Calculated properties

## Zr2Ni3CuGa2 in P3m1, Sn substituting for Ga (next to 3 Cu and 3 Ni), 1 in 8
r²SCAN results
energy of substitution: 0.45 eV

## In<sub>4</sub>GaAs<sub>3</sub>Sb<sub>2</sub> in R3m, (11-20) surface, 8.7 Å film
HSE12+SOC results
remark: doubtful: it includes the strain energy of another functional's geometry
specific surface energy: 0.42 J/m²

## Mg<sub>5</sub>Zn in P4/mmm, (110) surface, 8.9 Å film
PET-OMat-S (machine-learned potential) results
specific surface energy: 0.62 J/m²

## AlIn<sub>2</sub>GaAs<sub>4</sub> in P-42m
PET-MAD-S 1.6 (machine-learned potential) results
max. Γ phonon freq. (computed cell): 331.3 cm^-1
formation energy referenced to the P-43m phases of AlGa<sub>3</sub>As<sub>4</sub> and AlIn<sub>3</sub>As<sub>4</sub>: 12.03 meV atom⁻¹

## Mg4Ag2InGaS8 in Amm2
PBEsol results
lowest photon energy hν with α ≥ 10 μm⁻¹: 2.931 eV
reflectivity at 589 nm: 22.05 %
real part of the complex refractive index at 589 nm: 2.759
extinction coefficient κ (λ = 589 nm): 0.166
real part of the complex refractive index at 193 nm: 2.506
extinction coefficient κ (λ = 193 nm): 1.735

## YRu<sub>4</sub>As<sub>12</sub> in Im-3
SevenNet-l3i5 (machine-learned potential) results
bulk modulus B<sub>0</sub>: 113 GPa

## Ca<sub>2</sub>Zn<sub>7</sub>Ga in P-4m2, neutral Ca vacancy defect, 30-atom cell
r²SCAN results
DOS near E<sub>F</sub> (about ±0.4 eV): 0.396 states/eV per atom

## TaW3S5Se3 in P3m1, neutral W vacancy (site 1 of 3), 36-atom cell
SOGGA results
DOS near E<sub>F</sub> (about ±0.4 eV): 0.357 states/eV per atom

## ScHf2Pt2 in P4/mbm, Mg substituting for Sc, 1 in 6
PBEsol results
DOS near E<sub>F</sub> (about ±0.4 eV): 0.863 states/eV per atom

## MoRu6, (001) film, about 12 Å thick ({210} on the underlying cubic axes)
HISS results
computed E<sub>g</sub>: 0.00 eV

## CeCr<sub>4</sub>Mn<sub>3</sub>O<sub>12</sub> in Im-3, neutral Cr vacancy defect, 40-atom cell
MS0 results
remark: not the ground state
DOS near E<sub>F</sub> (about ±0.4 eV): 0.275 states/eV per atom
spin polarization ratio near the Fermi energy: 99.56 %
net μ<sub>spin</sub> per cell: 44 μ_B
largest local spin magnetic moment μ<sub>spin</sub>: 3.767 μ_B

## Sc<sub>2</sub>CoSiGe in C2/m
PBEsol results
volume: 16.0 Å³/atom

## Fe<sub>5</sub>Ga in C2/m, (100) surface, 10.3 Å film
r²SCAN results
specific surface energy: 2.45 J/m²

## BaSrGeO<sub>4</sub> in P2<sub>1</sub>/m, neutral O vacancy defect (site 3 of 3), 28-atom cell
HSE06 results
computed largest energy gap near the Fermi level: 3.950 eV
computed gap between the highest occupied and lowest unoccupied levels: 3.950 eV

## Zr5TiPt4Ni2 in Pm
MACE-MPA-0 (machine-learned potential) results
volume: 18.1 Å³/atom

## GaAlAs2 in Imm2, (100) surface, 9.3 Å film
HSE06 results
remark: doubtful: this k-mesh is coarse for a metal
electron affinity (EA): 4.64 eV